First-principles data

BiSb3S6, sheet, biaxially strained in plane by -0.8%; PBE+D3(BJ); CBM depth below vacuum 5.0 eV
SnCdS2, sheet, lattice fixed to that of SnCdSe2; r2SCAN meta-GGA (remark: doubtful); CBM depth below vacuum 4.2 eV
PtPdSe2S2, sheet, biaxially strained in plane by +0.8%; HSE06 hybrid DFT (remark: doubtful: the cell may not be fully relaxed); CBM depth below vacuum 4.2 eV
germanium(II) selenide, sheet; DFT (PBEsol); CBM depth below vacuum 3.4 eV
boron nitride, sheet, biaxially strained in plane by +0.75%; HSEsol; CBM depth below vacuum 0.9 eV
Sb2SeTe2, sheet, biaxially strained in plane by +0.75%; r2SCAN meta-GGA (remark: doubtful); CBM depth below vacuum 4.6 eV
gallium monotelluride, sheet, lattice fixed to that of GaSe; HSE06@PBE; CBM depth below vacuum 3.3 eV
TiZr2S6, sheet; DFT (PBEsol); CBM depth below vacuum 5.6 eV